RPBE run on a single Mo adatom on Co(0001) with Mn in a quarter of its top layer (remark: the added element's arrangement is assumed) finished: distance to the nearest Co atom (at its lowest site) = 2.23 Å, height above the clean surface's outermost atom (at its lowest site) = 1.30 Å, Bader charge (at its lowest site) = 0.27 e, magnitude of its Hirshfeld spin moment (at its lowest site) = 0.93 μB